Calculated properties

Formula & System & Method & Shortest bond length Cu-Cu [Å] & Longest bond length Cu-Cu [Å] & Bond length Cu-N (to the adsorbate) [Å] \\
\hline
adsorbate-free Cu(111) & surface Cu atom (bonded to 9 Cu, and to N of the adsorbate; 0.2 Å above the adsorbate-free surface's top heavy atom) beside intact adsorbed (3-aminopropyl)triethoxysilane, θ = 0.67 nm⁻² & r2SCAN+rVV10 & 2.54 & 2.61 & 2.10 \\